Simulation summary

2H-tungsten(IV) selenide, tungsten divacancy ($\mathrm{V_{W}}$–$\mathrm{V_{W}}$), 2H polytype, at the measured lattice, charge 0, atom: W with 6 Se at 2.47 to 2.55 Å, 3.2 Å from the defect by HSE06 ΔSCF on r²SCAN geometries (remark: such values missed their lab check, which had only other elements) → ΔBE(W 4f) vs. defect-free bulk 0.18 eV
tungstenite (tungsten(IV) sulfide) (space group P6$_3$/mmc, hexagonal), defect pair of a chlorine-on-sulfur substitution and a nitrogen-on-sulfur substitution ($\mathrm{Cl_{S}}$–$\mathrm{N_{S}}$), 2H polytype, at the measured lattice, charge 0, atom: W with 1 N at 2.01 Å, 4 S at 2.39 to 2.40 Å and 1 Cl at 2.52 Å, 2.0 Å from the defect by HSE06 ΔSCF on r²SCAN geometries (remark: such values missed their lab check, which had only other elements) → ΔBE(W 4f) vs. defect-free bulk 0.31 eV